* ZrPbPtS6 [P3m1]: HSE calculated energy band gap 0.81 eV
* B7P2As3Sb2 [R3m]: HSE calculated energy band gap 0.98 eV
* GdSnN [P4/nmm], P = 0.5 GPa: r²SCAN calculated energy band gap 0.00 eV
* Ta3Nb [Fm-3m]: AM05+SOC calculated energy band gap 0.00 eV